Simulation summary

bcc Ba / GGA-PBEsol / bulk modulus: 9 GPa; vs experimental value: bulk modulus = 9.6 GPa (bcc)
Ba2SrHf3O9 (P-3m1) / SevenNet-l3i5 (machine-learned potential) / bulk modulus: 160 GPa
Li2TaNbO6 (R-3) / MACE-MPA-0 (machine-learned potential) / bulk modulus: 141 GPa
vanadium cobalt nickel silicide (V3Co2NiSi3) (P3m1) / MACE-MPA-0 (machine-learned potential) / bulk modulus: 140 GPa
tungsten molybdenum nitride (WMo3N4) (P-3m1) / GGA-PBEsol / bulk modulus: 390 GPa
TiHf2CN2 (I4mm) / MACE-MPA-0 (machine-learned potential) / bulk modulus: 281 GPa
scandium gallium carbide (Sc3GaC) (Pm-3m) / PET-OMAD-S (machine-learned potential) / bulk modulus: 97 GPa
La-Sc-Ta compound La2ScTa (Pmm2) / MACE-MPA-0 (machine-learned potential) / bulk modulus: 43 GPa